Relaxed structures from a DFT study of Rh(hfac)(CO)2 adsorbed on Rh(111) precovered with 11.4 Al per nm²

They can include metastable forms and reference structures, such as a clean host or a free molecule. Learned potentials proposed many of the starting structures, and made any amorphous part.

A slab (Al18C7F6HO4Rh101), relaxed in rev-vdW-DF2 with the first 50 atoms held:
137
Lattice="13.4753 0 0 -6.7377 11.67 0 0 0 27.5" pbc="T T F"
Rh 0 1.556 6
Rh 2.695 1.556 6
Rh 5.39 1.556 6
Rh 8.085 1.556 6
Rh 10.78 1.556 6
Rh -1.347 3.89 6
Rh 1.348 3.89 6
Rh 4.043 3.89 6
Rh 6.738 3.89 6
Rh 9.433 3.89 6
Rh -2.695 6.224 6
Rh 0 6.224 6
Rh 2.695 6.224 6
Rh 5.39 6.224 6
Rh 8.085 6.224 6
Rh -4.043 8.558 6
Rh -1.347 8.558 6
Rh 1.348 8.558 6
Rh 4.043 8.558 6
Rh 6.738 8.558 6
Rh -5.39 10.892 6
Rh -2.695 10.892 6
Rh 0 10.892 6
Rh 2.695 10.892 6
Rh 5.39 10.892 6
Rh 1.348 0.778 8.2
Rh 4.043 0.778 8.2
Rh 6.738 0.778 8.2
Rh 9.433 0.778 8.2
Rh 12.128 0.778 8.2
Rh 0 3.112 8.2
Rh 2.695 3.112 8.2
Rh 5.39 3.112 8.2
Rh 8.085 3.112 8.2
Rh 10.78 3.112 8.2
Rh -1.347 5.446 8.2
Rh 1.348 5.446 8.2
Rh 4.043 5.446 8.2
Rh 6.738 5.446 8.2
Rh 9.433 5.446 8.2
Rh -2.695 7.78 8.2
Rh 0 7.78 8.2
Rh 2.695 7.78 8.2
Rh 5.39 7.78 8.2
Rh 8.085 7.78 8.2
Rh -4.043 10.114 8.2
Rh -1.347 10.114 8.2
Rh 1.348 10.114 8.2
Rh 4.043 10.114 8.2
Rh 6.738 10.114 8.2
Rh 1.356 2.339 10.345
Rh 4.044 2.321 10.346
Rh -1.354 7.007 10.348
Rh 5.392 9.317 10.347
Rh 8.078 0.001 10.361
Rh -1.336 2.344 10.369
Rh 6.748 2.332 10.381
Rh 9.437 2.33 10.377
Rh 0.008 4.669 10.375
Rh 2.689 4.674 10.393
Rh 5.39 4.674 10.364
Rh 8.079 4.671 10.363
Rh 10.778 4.668 10.356
Rh -4.042 7.002 10.372
Rh 1.349 7.021 10.38
Rh 4.045 6.992 10.375
Rh 6.733 6.999 10.366
Rh -5.393 9.343 10.371
Rh -2.695 9.336 10.373
Rh 0.006 9.334 10.392
Rh 2.686 9.333 10.352
Rh -4.045 11.668 10.366
Rh -1.346 11.665 10.377
Rh 4.046 11.667 10.354
Rh 6.722 11.662 10.36
Rh 4.04 3.895 12.544
Rh 4.033 8.555 12.549
Rh 2.689 10.902 12.539
Rh 0.011 1.585 12.561
Rh 2.671 1.582 12.581
Rh 5.383 1.574 12.646
Rh 10.806 1.567 12.608
Rh -1.359 3.919 12.645
Rh 6.721 3.9 12.607
Rh 9.42 3.908 12.572
Rh -2.696 6.212 12.585
Rh 0.021 6.232 12.55
Rh 2.692 6.218 12.647
Rh 8.063 6.23 12.613
Rh -1.342 8.545 12.637
Rh -4.066 8.561 12.637
Rh 6.716 8.552 12.595
Rh -5.445 10.925 12.647
Rh -2.713 10.901 12.63
Rh 0.012 10.901 12.61
Rh 5.34 10.863 12.556
Rh 8.105 1.537 12.661
Rh 1.328 3.887 12.697
Rh 5.383 6.215 12.705
Rh 1.393 8.557 12.744
Al 12.888 0.237 14.514
Al 9.567 0.721 14.549
Al 10.649 3.276 14.544
Al 5.366 7.883 14.519
Al 5.443 0.018 14.618
Al 2.572 0.121 14.592
Al 6.826 2.35 14.59
Al 3.857 2.511 14.581
Al -0.107 3.006 14.603
Al 8.035 4.685 14.568
Al 4.054 5.268 14.586
Al 1.257 5.562 14.6
Al -1.28 6.749 14.567
Al 9.443 6.912 14.601
Al -2.714 9.317 14.632
Al 0.069 9.334 14.609
Al 7.888 9.37 14.588
Al 2.999 9.529 14.587
O 4.24 8.711 15.803
O 2.812 11.01 15.768
Rh 11.653 1.646 16.271
C 3.603 11.5 16.899
F 6.259 7.459 17.033
C 4.657 9.207 17.033
C -0.247 1.23 17.267
C 10.845 3.053 17.303
F 8.476 1.253 17.437
C 4.412 10.439 17.509
C 5.364 8.157 17.836
C 9.305 0.291 17.929
O 0.672 0.999 17.929
O 10.448 3.88 18.003
F 4.508 7.219 18.309
F 1.755 10.936 18.317
H 4.81 10.663 18.5
F 6.057 8.653 18.87
F 9.888 0.778 19.048

A slab (Al18C7F6HO4Rh101), relaxed in rev-vdW-DF2 with the first 50 atoms held:
137
Lattice="13.4753 0 0 -6.7377 11.67 0 0 0 27.5" pbc="T T F"
Rh 0 1.556 6
Rh 2.695 1.556 6
Rh 5.39 1.556 6
Rh 8.085 1.556 6
Rh 10.78 1.556 6
Rh -1.347 3.89 6
Rh 1.348 3.89 6
Rh 4.043 3.89 6
Rh 6.738 3.89 6
Rh 9.433 3.89 6
Rh -2.695 6.224 6
Rh 0 6.224 6
Rh 2.695 6.224 6
Rh 5.39 6.224 6
Rh 8.085 6.224 6
Rh -4.043 8.558 6
Rh -1.347 8.558 6
Rh 1.348 8.558 6
Rh 4.043 8.558 6
Rh 6.738 8.558 6
Rh -5.39 10.892 6
Rh -2.695 10.892 6
Rh 0 10.892 6
Rh 2.695 10.892 6
Rh 5.39 10.892 6
Rh 1.348 0.778 8.2
Rh 4.043 0.778 8.2
Rh 6.738 0.778 8.2
Rh 9.433 0.778 8.2
Rh 12.128 0.778 8.2
Rh 0 3.112 8.2
Rh 2.695 3.112 8.2
Rh 5.39 3.112 8.2
Rh 8.085 3.112 8.2
Rh 10.78 3.112 8.2
Rh -1.347 5.446 8.2
Rh 1.348 5.446 8.2
Rh 4.043 5.446 8.2
Rh 6.738 5.446 8.2
Rh 9.433 5.446 8.2
Rh -2.695 7.78 8.2
Rh 0 7.78 8.2
Rh 2.695 7.78 8.2
Rh 5.39 7.78 8.2
Rh 8.085 7.78 8.2
Rh -4.043 10.114 8.2
Rh -1.347 10.114 8.2
Rh 1.348 10.114 8.2
Rh 4.043 10.114 8.2
Rh 6.738 10.114 8.2
Rh 2.697 0.001 10.346
Rh 5.395 0.005 10.349
Rh 4.048 2.331 10.34
Rh 12.124 2.322 10.35
Rh 1.348 7.007 10.348
Rh 2.685 9.333 10.347
Rh 1.348 11.663 10.35
Rh -0.003 0.003 10.378
Rh 10.783 0.011 10.375
Rh 1.345 2.339 10.37
Rh 6.733 2.341 10.364
Rh 9.426 2.348 10.381
Rh 0.007 4.674 10.358
Rh 2.696 4.675 10.375
Rh 5.395 4.666 10.361
Rh 8.09 4.672 10.383
Rh 10.768 4.674 10.373
Rh -1.366 7.005 10.379
Rh 4.048 6.99 10.393
Rh 6.742 6.995 10.369
Rh 9.433 6.995 10.366
Rh -5.383 9.33 10.38
Rh -2.687 9.323 10.389
Rh -0.001 9.335 10.384
Rh 5.401 9.323 10.366
Rh 8.092 1.545 12.545
Rh 2.682 1.567 12.55
Rh -1.323 3.865 12.497
Rh 4.035 3.903 12.549
Rh 0.006 6.244 12.528
Rh -2.701 10.899 12.54
Rh 6.701 3.886 12.627
Rh 8.079 6.261 12.591
Rh 6.725 8.545 12.636
Rh -4.05 8.573 12.647
Rh 1.377 8.555 12.624
Rh 4.048 8.563 12.568
Rh -5.379 10.899 12.635
Rh -0.009 10.921 12.591
Rh 2.698 10.902 12.585
Rh 5.4 10.883 12.589
Rh -0.008 1.563 12.698
Rh 5.363 1.567 12.673
Rh 10.764 1.562 12.668
Rh 1.348 3.907 12.672
Rh 9.409 3.869 12.683
Rh -2.705 6.208 12.689
Rh 2.683 6.229 12.661
Rh 5.393 6.221 12.666
Rh -1.34 8.569 12.704
Al 10.931 4.384 14.495
Al 7.917 4.791 14.515
Al 11.993 0.634 14.617
Al 9.234 0.715 14.575
Al 1.514 0.859 14.625
Al 6.867 2.271 14.57
Al 3.804 2.496 14.566
Al -0.046 3.211 14.603
Al 4.024 5.299 14.592
Al 1.185 5.62 14.588
Al -1.289 6.92 14.603
Al -4.075 7.178 14.634
Al 5.261 7.784 14.599
Al 0.138 9.436 14.557
Al 2.874 9.389 14.553
Al 6.762 10.042 14.621
Al -3.824 10.084 14.577
Al -1.474 11.599 14.588
O -2.642 7.43 15.844
O 8.481 6.027 15.853
Rh -0.805 4.956 16.336
C -2.264 6.632 17
C 8.833 5.825 17.189
C -1.638 3.511 17.277
C 0.747 5.365 17.407
F -0.454 8.175 17.398
F 7.149 4.184 17.467
C -3.421 6.055 17.696
O 11.321 2.674 17.884
C 7.679 5.332 18.007
F 6.662 6.234 18.024
C -1.56 7.6 17.952
O 1.629 5.557 18.123
F -2.374 8.633 18.31
H -3.28 5.824 18.753
F -1.171 6.988 19.094
F 8.02 5.06 19.278

A slab (Al18C7F6HO4Rh101), relaxed in rev-vdW-DF2 with the first 50 atoms held:
137
Lattice="13.4753 0 0 -6.7377 11.67 0 0 0 27.5" pbc="T T F"
Rh 0 1.556 6
Rh 2.695 1.556 6
Rh 5.39 1.556 6
Rh 8.085 1.556 6
Rh 10.78 1.556 6
Rh -1.347 3.89 6
Rh 1.348 3.89 6
Rh 4.043 3.89 6
Rh 6.738 3.89 6
Rh 9.433 3.89 6
Rh -2.695 6.224 6
Rh 0 6.224 6
Rh 2.695 6.224 6
Rh 5.39 6.224 6
Rh 8.085 6.224 6
Rh -4.043 8.558 6
Rh -1.347 8.558 6
Rh 1.348 8.558 6
Rh 4.043 8.558 6
Rh 6.738 8.558 6
Rh -5.39 10.892 6
Rh -2.695 10.892 6
Rh 0 10.892 6
Rh 2.695 10.892 6
Rh 5.39 10.892 6
Rh 1.348 0.778 8.2
Rh 4.043 0.778 8.2
Rh 6.738 0.778 8.2
Rh 9.433 0.778 8.2
Rh 12.128 0.778 8.2
Rh 0 3.112 8.2
Rh 2.695 3.112 8.2
Rh 5.39 3.112 8.2
Rh 8.085 3.112 8.2
Rh 10.78 3.112 8.2
Rh -1.347 5.446 8.2
Rh 1.348 5.446 8.2
Rh 4.043 5.446 8.2
Rh 6.738 5.446 8.2
Rh 9.433 5.446 8.2
Rh -2.695 7.78 8.2
Rh 0 7.78 8.2
Rh 2.695 7.78 8.2
Rh 5.39 7.78 8.2
Rh 8.085 7.78 8.2
Rh -4.043 10.114 8.2
Rh -1.347 10.114 8.2
Rh 1.348 10.114 8.2
Rh 4.043 10.114 8.2
Rh 6.738 10.114 8.2
Rh 4.045 2.329 10.347
Rh 9.42 2.338 10.347
Rh 1.345 7.002 10.347
Rh -4.039 11.669 10.35
Rh 5.388 -0.001 10.381
Rh 8.092 0 10.382
Rh 10.788 0.001 10.359
Rh -1.34 2.34 10.373
Rh 1.339 2.334 10.375
Rh 6.734 2.328 10.39
Rh 0.006 4.661 10.372
Rh 2.689 4.67 10.386
Rh 5.388 4.66 10.358
Rh 8.081 4.671 10.366
Rh 10.771 4.669 10.358
Rh -4.04 7.004 10.374
Rh -1.358 7.005 10.351
Rh 4.052 6.999 10.368
Rh 6.74 7.009 10.367
Rh -5.389 9.336 10.357
Rh -2.693 9.337 10.376
Rh 0.005 9.335 10.366
Rh 5.395 9.33 10.37
Rh 2.69 9.355 10.361
Rh 6.74 11.664 10.383
Rh 2.683 1.556 12.539
Rh 10.77 1.596 12.525
Rh 0.01 6.224 12.547
Rh 8.089 1.574 12.612
Rh -1.377 3.909 12.626
Rh 4.038 3.916 12.566
Rh 6.72 3.909 12.62
Rh 9.423 3.897 12.598
Rh -2.71 6.209 12.591
Rh 2.689 6.232 12.622
Rh 5.387 6.226 12.616
Rh 8.058 6.231 12.622
Rh -1.35 8.54 12.637
Rh 1.368 8.543 12.586
Rh 4.051 8.548 12.557
Rh -4.071 8.563 12.611
Rh -5.377 10.876 12.601
Rh -2.721 10.901 12.621
Rh 0.005 10.884 12.616
Rh 5.407 10.887 12.616
Rh 0.007 1.554 12.656
Rh 5.358 1.576 12.699
Rh 1.329 3.9 12.713
Rh 6.741 8.543 12.652
Rh 2.746 10.91 12.706
Al 11.195 0.326 14.542
Al 1.536 0.731 14.531
Al 3.737 2.52 14.534
Al 8.147 0.043 14.594
Al 6.746 2.392 14.627
Al -0.131 3.109 14.589
Al 10.603 3.113 14.587
Al 8.076 4.688 14.578
Al 4.084 5.346 14.584
Al 1.287 5.626 14.584
Al -1.323 6.726 14.56
Al 9.369 7.02 14.582
Al 5.334 7.773 14.586
Al 0.066 9.195 14.598
Al 2.806 9.153 14.566
Al -2.824 9.375 14.596
Al 6.765 10.127 14.555
Al -1.386 11.63 14.613
O 2.555 1.693 15.806
O -6.035 11.34 15.817
Rh 11.944 1.929 16.389
C 0.106 0.388 16.956
C 2.247 1.715 17.165
F 5.311 10.237 17.249
C 10.408 1.263 17.303
C -1.006 3.472 17.406
F 3.121 3.866 17.649
C 1.134 1.156 17.674
F 4.49 2.172 17.745
O 9.468 0.923 17.881
C 6.281 10.98 17.869
C 3.194 2.537 17.978
O -0.743 4.404 18.035
F 7.233 10.079 18.252
H 0.959 1.304 18.741
F 5.748 11.493 18.997
F 2.963 2.437 19.298

A slab (Al18C7F6HO4Rh101), relaxed in rev-vdW-DF2 with the first 50 atoms held:
137
Lattice="13.4753 0 0 -6.7377 11.67 0 0 0 27.5" pbc="T T F"
Rh 0 1.556 6
Rh 2.695 1.556 6
Rh 5.39 1.556 6
Rh 8.085 1.556 6
Rh 10.78 1.556 6
Rh -1.347 3.89 6
Rh 1.348 3.89 6
Rh 4.043 3.89 6
Rh 6.738 3.89 6
Rh 9.433 3.89 6
Rh -2.695 6.224 6
Rh 0 6.224 6
Rh 2.695 6.224 6
Rh 5.39 6.224 6
Rh 8.085 6.224 6
Rh -4.043 8.558 6
Rh -1.347 8.558 6
Rh 1.348 8.558 6
Rh 4.043 8.558 6
Rh 6.738 8.558 6
Rh -5.39 10.892 6
Rh -2.695 10.892 6
Rh 0 10.892 6
Rh 2.695 10.892 6
Rh 5.39 10.892 6
Rh 1.348 0.778 8.2
Rh 4.043 0.778 8.2
Rh 6.738 0.778 8.2
Rh 9.433 0.778 8.2
Rh 12.128 0.778 8.2
Rh 0 3.112 8.2
Rh 2.695 3.112 8.2
Rh 5.39 3.112 8.2
Rh 8.085 3.112 8.2
Rh 10.78 3.112 8.2
Rh -1.347 5.446 8.2
Rh 1.348 5.446 8.2
Rh 4.043 5.446 8.2
Rh 6.738 5.446 8.2
Rh 9.433 5.446 8.2
Rh -2.695 7.78 8.2
Rh 0 7.78 8.2
Rh 2.695 7.78 8.2
Rh 5.39 7.78 8.2
Rh 8.085 7.78 8.2
Rh -4.043 10.114 8.2
Rh -1.347 10.114 8.2
Rh 1.348 10.114 8.2
Rh 4.043 10.114 8.2
Rh 6.738 10.114 8.2
Rh 1.365 2.333 10.344
Rh 12.121 2.341 10.346
Rh 5.397 4.662 10.346
Rh -5.388 9.335 10.347
Rh 2.698 0.012 10.375
Rh 10.778 0.004 10.355
Rh 4.048 2.326 10.359
Rh 6.751 2.33 10.385
Rh 9.422 2.335 10.356
Rh -2.691 4.663 10.379
Rh -0.009 4.668 10.37
Rh 2.695 4.674 10.374
Rh 8.09 4.668 10.376
Rh -4.042 7 10.367
Rh -1.352 7.002 10.351
Rh 1.351 7.018 10.373
Rh 4.051 7.002 10.384
Rh 6.734 7.011 10.373
Rh -2.697 9.338 10.371
Rh 0.003 9.337 10.383
Rh 2.69 9.337 10.355
Rh 5.394 9.335 10.389
Rh -1.354 11.664 10.386
Rh 1.337 11.665 10.364
Rh 6.735 11.661 10.363
Rh -0.003 1.575 12.491
Rh 10.759 1.563 12.549
Rh 4.052 3.917 12.54
Rh 5.397 1.57 12.646
Rh 1.336 3.908 12.594
Rh 6.719 3.89 12.632
Rh 9.41 3.869 12.602
Rh -2.706 6.212 12.625
Rh 0.013 6.218 12.551
Rh 5.39 6.218 12.627
Rh 8.049 6.234 12.599
Rh -1.363 8.54 12.62
Rh 4.057 8.55 12.594
Rh -4.075 8.565 12.593
Rh -5.411 10.877 12.562
Rh -0.002 10.901 12.615
Rh 2.692 10.907 12.552
Rh 8.116 1.527 12.664
Rh 2.675 1.582 12.694
Rh -1.337 3.866 12.656
Rh 2.684 6.223 12.653
Rh 1.356 8.548 12.679
Rh 6.743 8.57 12.661
Rh -2.734 10.903 12.678
Rh 5.361 10.921 12.658
Al 12.239 1.053 14.49
Al 2.847 9.39 14.483
Al 2.418 0.032 14.646
Al 5.404 0.015 14.64
Al 9.48 0.636 14.63
Al 6.919 2.309 14.628
Al 1.065 2.466 14.569
Al 4.045 2.544 14.58
Al 10.759 4.468 14.555
Al 7.983 4.736 14.586
Al 4.059 5.337 14.594
Al 1.223 5.424 14.573
Al -1.243 6.821 14.587
Al 9.267 7.069 14.584
Al 5.378 7.769 14.576
Al -2.777 9.288 14.622
Al 0.007 9.32 14.577
Al 6.727 10.23 14.579
O 10.882 1.329 15.703
O 2.768 10.73 15.807
Rh 0.458 0.462 16.328
C 11.64 0.922 16.895
F 2.774 8.331 17.05
C 3.358 10.622 17.066
F -1.301 3.24 17.254
C -6.019 10.514 17.316
C 1.384 1.773 17.389
C 4.312 11.431 17.558
C 11.618 2.132 17.82
C 2.78 9.476 17.837
O 7.644 9.577 17.967
O 1.971 2.486 18.08
F 10.339 2.486 18.144
F 1.482 9.687 18.171
H 4.672 11.216 18.565
F 12.268 1.89 18.981
F 3.46 9.189 18.956

A slab (Al18Rh100), relaxed in rev-vdW-DF2 with the first 50 atoms held:
118
Lattice="13.4753 0 0 -6.7377 11.67 0 0 0 27.5" pbc="T T F"
Rh 0 1.556 6
Rh 2.695 1.556 6
Rh 5.39 1.556 6
Rh 8.085 1.556 6
Rh 10.78 1.556 6
Rh -1.347 3.89 6
Rh 1.348 3.89 6
Rh 4.043 3.89 6
Rh 6.738 3.89 6
Rh 9.433 3.89 6
Rh -2.695 6.224 6
Rh 0 6.224 6
Rh 2.695 6.224 6
Rh 5.39 6.224 6
Rh 8.085 6.224 6
Rh -4.043 8.558 6
Rh -1.347 8.558 6
Rh 1.348 8.558 6
Rh 4.043 8.558 6
Rh 6.738 8.558 6
Rh -5.39 10.892 6
Rh -2.695 10.892 6
Rh 0 10.892 6
Rh 2.695 10.892 6
Rh 5.39 10.892 6
Rh 1.348 0.778 8.2
Rh 4.043 0.778 8.2
Rh 6.738 0.778 8.2
Rh 9.433 0.778 8.2
Rh 12.128 0.778 8.2
Rh 0 3.112 8.2
Rh 2.695 3.112 8.2
Rh 5.39 3.112 8.2
Rh 8.085 3.112 8.2
Rh 10.78 3.112 8.2
Rh -1.347 5.446 8.2
Rh 1.348 5.446 8.2
Rh 4.043 5.446 8.2
Rh 6.738 5.446 8.2
Rh 9.433 5.446 8.2
Rh -2.695 7.78 8.2
Rh 0 7.78 8.2
Rh 2.695 7.78 8.2
Rh 5.39 7.78 8.2
Rh 8.085 7.78 8.2
Rh -4.043 10.114 8.2
Rh -1.347 10.114 8.2
Rh 1.348 10.114 8.2
Rh 4.043 10.114 8.2
Rh 6.738 10.114 8.2
Rh 4.046 2.333 10.341
Rh 4.04 11.667 10.342
Rh 2.697 0 10.353
Rh 8.087 0 10.371
Rh -1.346 2.339 10.369
Rh 1.344 2.332 10.369
Rh 6.737 2.333 10.376
Rh 9.429 2.331 10.353
Rh 0.004 4.663 10.367
Rh 2.696 4.673 10.372
Rh 5.394 4.665 10.358
Rh 8.081 4.671 10.364
Rh 10.777 4.668 10.356
Rh -4.04 7.002 10.372
Rh -1.357 7.005 10.354
Rh 1.347 7.003 10.351
Rh 4.051 6.997 10.373
Rh 6.739 7.002 10.369
Rh -2.692 9.333 10.37
Rh 0.003 9.336 10.37
Rh 2.689 9.343 10.353
Rh 5.399 9.332 10.371
Rh 8.084 9.336 10.363
Rh -6.729 11.667 10.372
Rh -1.346 11.667 10.372
Rh 0.008 1.565 12.637
Rh 2.68 1.555 12.561
Rh 8.085 1.569 12.594
Rh 10.774 1.57 12.572
Rh -1.368 3.889 12.634
Rh 1.328 3.903 12.641
Rh 4.039 3.907 12.558
Rh 6.726 3.909 12.631
Rh 9.436 3.888 12.569
Rh -2.709 6.207 12.593
Rh 0.007 6.222 12.558
Rh 2.688 6.224 12.634
Rh 5.387 6.226 12.629
Rh 8.058 6.23 12.633
Rh -1.357 8.543 12.644
Rh 1.36 8.54 12.59
Rh -4.075 8.568 12.602
Rh 4.048 8.551 12.564
Rh 6.736 8.56 12.65
Rh -5.391 10.892 12.638
Rh -2.721 10.902 12.592
Rh -0.003 10.893 12.633
Rh 5.399 10.899 12.564
Rh 5.362 1.579 12.653
Rh 2.726 10.895 12.657
Al 5.283 0.017 14.612
Al 8.172 0.071 14.602
Al 11.041 0.151 14.564
Al 1.496 0.794 14.595
Al 6.741 2.391 14.611
Al 3.764 2.506 14.569
Al -0.041 3.118 14.613
Al 10.64 3.075 14.563
Al 8.152 4.651 14.578
Al 4.08 5.319 14.59
Al 1.28 5.58 14.588
Al -1.325 6.739 14.563
Al 9.364 7.039 14.578
Al 5.334 7.778 14.592
Al 2.791 9.146 14.57
Al 0.048 9.233 14.596
Al -2.866 9.416 14.588
Al 6.687 10.176 14.594
